DFT results

| Formula | Case | Method | Remark | O 1s binding energy shift without final-state effects, relative to the O average in the defect-free film [eV] | ΔE$_B$(O 1s, initial state) with respect to the same site in the defect-free cell [eV] |
|---|---|---|---|---|---|
| amorphous form of InGaZnO$_4$ | O atom (neighbours Ga at 1.86 Å (which has 4 O), Zn at 2.03 Å (5 O), Zn at 2.05 Å (4 O), In at 2.21 Å (5 O); 2.35 Å from the defect) at interstitial H (charge -1; as H on metal; nearest metals Zn at 1.7 Å, In at 1.8 Å, Zn at 2.8 Å, In at 2.8 Å and Ga at 2.9 Å) | DFT-r2SCAN | not checked against measurements; a learned potential made the glass; usually not the lowest form at this charge; without the cell's charged background, about 0.2 eV higher per unit of positive charge; with the core hole its sign may differ | 0.29 | -0.38 |